Zr3Ni8Al in R3m
functional: DFT-r2SCAN
fractional change in magnetic moment per fractional change in volume: 3.74
bulk modulus: 181 GPa